r2SCAN gives monoclinic NdWO4Cl (#12) an atomic volume of 19 Å^3/atom.
r2SCAN predicts that tetragonal Hf3Fe2Pd (#123) has an elastic shear modulus of 59.9 GPa, an E-modulus of 159 GPa, a negative ratio of transverse to axial strain of 0.33, a mass density of 12.6 g cm⁻³, a bulk modulus under hydrostatic loading of 153 GPa and a Ranganathan–Ostoja-Starzewski anisotropy index of 0.14.
r2SCAN predicts that monoclinic La2ScInO6 (#14) has an atomic volume of 14 Å^3/atom.
HSE06 predicts that cubic Na8SnSb4 (#227) has a calculated minimum vertical gap between the valence and conduction bands of 0.81 eV, a calculated E_g^SOC of 0.62 eV and a calculated direct gap E_g,dir with spin-orbit coupling included of 0.62 eV.
r2SCAN+rVV10 gives cubic (NH4)2ReCl6 (#225) an atomic volume of 14 Å^3/atom.
r2SCAN+SOC predicts that Rb3Ac3ZrO8 (R-3m) has a spin-orbit-induced spin splitting in the valence band of 0.00 meV, a VB spin-splitting coefficient α of 0.00 eV Å, a spin-splitting energy ΔE (CB) of 0.00 meV and a spin-splitting parameter α of the conduction band of 0.00 eV Å.
r2SCAN predicts that monoclinic La2Pd2Zn3 (#12) has an unscreened free-electron (Drude) plasma energy of 3.55 eV, a minimum principal-axis bare plasma energy ħω_p,min of 2.66 eV, a first (lowest) plasmon energy of 11.97 eV, a plasmonic quality factor −ε_1/ε_2 at 633 nm of 0.24, a solar absorptivity of the opaque material of 39 % and a visible light transmission (VLT) through a 10 nm film of 25 %.
r2SCAN gives monoclinic Li2U2ZrS6 (#12) a μ_0M_s of 0.28 T and a spin polarisation P(E_F) of 100 %.